DFT results

triclinic V9S8 (P1, no. 1) / r²SCAN / E_hull: 137 meV/atom / cohesive energy (E_coh): 4.97 eV atom⁻¹ / crystal density: 4.23 g/cc
orthorhombic La3InS6 (P21212, no. 18) / r²SCAN / E_hull: 0.0 meV/atom / cohesive energy (E_coh): 5.29 eV atom⁻¹ / crystal density: 4.93 g/cc; vs measured: density 4.97 g/cm³ (La3InS6 type, directly measured density)